With DFT-LDA, we obtain for monoclinic VFeP$_{2}$S$_{6}$ (C2) (+2% biaxial strain in (001), no Poisson relaxation) (remark: doubtful: it includes the strain energy of another functional's geometry) an E$_{strained}$ − E$_{unstrained}$ of 33.18 meV atom⁻¹.
Calculations on tetragonal Fe$_{2}$Co$_{3}$Ni$_{2}$ (I4mm) (uniaxial [110] strain of +3.6%, laterally clamped) with MEAM (force field) yield an E$_{strained}$ − E$_{unstrained}$ of 10.86 meV atom⁻¹ and a uniaxial stress σ (positive in tension) of 8.337 GPa.
Calculations on orthorhombic InGa$_{2}$As$_{2}$Sb (Imm2) ((001) biaxial strain, ε = -2%) with DFT-LDA yield an E$_{strained}$ − E$_{unstrained}$ of 6.333 meV atom⁻¹ and a mean biaxial stress (tension positive) of -2.024 GPa.
With PET-OMat-S (machine-learned potential), we obtain for tetragonal NbNO (I4$_{1}$md) (+2% axial strain in the [110] direction) an E$_{strained}$ − E$_{unstrained}$ of 2.586 meV atom⁻¹ and a uniaxial stress σ (positive in tension) of 3.086 GPa.
With DFT (PBEsol), we obtain for tetragonal RuAl$_{2}$ (I4/mmm) ((001) biaxial strain, ε = -0.5%) an E$_{strained}$ − E$_{unstrained}$ of 0.805 meV atom⁻¹ and a mean biaxial stress (tension positive) of -1.681 GPa.
With MACE-MPA-0 (machine-learned potential), we obtain for trigonal Co$_{2}$Pd (P$\bar{3}$m1) ((0001) biaxial strain, ε = -1%) an E$_{strained}$ − E$_{unstrained}$ of 3.294 meV atom⁻¹ and a mean biaxial stress (tension positive) of -4.292 GPa.
Calculations on Ta3Ru2Rh2Co5 (Pmm2) (+3% biaxial strain in the (001) plane, other dimensions held) with MACE-MPA-0 (machine-learned potential) yield an E$_{strained}$ − E$_{unstrained}$ of 37.65 meV atom⁻¹ and a mean biaxial stress (tension positive) of 13.78 GPa.
Calculations on orthorhombic MgZnCu (Imma) (uniaxial [100] strain of +3.6%, laterally clamped) with DFT-LDA (remark: doubtful) yield an E$_{strained}$ − E$_{unstrained}$ of 9.155 meV atom⁻¹ and a uniaxial stress σ (positive in tension) of 6.079 GPa.